{"formula": "reaction AlH(EtCp)* → Al(EtCp)* + H* on Al-terminated RuAl(100)", "xc": "rev-vdW-DF2", "breaking Al-H bond distance at the TS [Å]": 2.58, "abs(ν_imag) at the TS, rigid slab [cm⁻¹]": 72, "Bader charge on the adsorbate in the transition state (net) [e]": -0.85, "ZPE correction to the forward barrier [eV]": -0.04}
{"formula": "amorphous Ta2O5 film surface with an areal OH density of 4.7/nm²", "case": "reaction O-H* + Ru(PhEt)(Et-chd) → O-Ru(Et-chd)(PhEt·H)* (Ru(PhEt)(Et-chd) = (1-ethyl-1,4-cyclohexadiene)(ethylbenzene)ruthenium), cell footprint 1.27 nm², gas pressure set to 10 Pa", "xc": "transition-state theory on r²SCAN+rVV10", "remark": "this method missed its lab check on sticking probabilities; a lower path may exist; one patch of a glass that a learned potential made; the slab has a lower form; with estimated vibrations", "log10(ν / s⁻¹) of the reaction out of the adsorbed state at 250 °C": 12.3, "log10 of the first-order rate constant for reaction of the adsorbed species, in s⁻¹, at 250 °C": 1.9}
{"formula": "AlMe2Cl adsorbed on 4H-SiC(000-1), with one H on each top C atom", "case": "molecular adsorption, coverage 1.02 nm⁻²", "xc": "RPA@PBEsol//r²SCAN+rVV10", "remark": "not checked against measurements; counts from the monomer, though the vapour can be largely dimers", "adsorption energy, defined as E(adsorbate/surface) − E(surface) − E(free adsorbate) [eV]": -0.30}
{"formula": "sapphire (Al2O3)", "case": "substitutional Ni impurity at the Al site, lowest-energy configuration for each charge state", "xc": "r²SCAN", "remark": "not checked against measurements", "ε(+/0) − E_v [eV]": 1.26, "∂(ε(+1/0) − E_VBM)/∂P [meV/GPa]": 8, "d[E_C − ε(+1/0)]/dP [meV/GPa]": 42}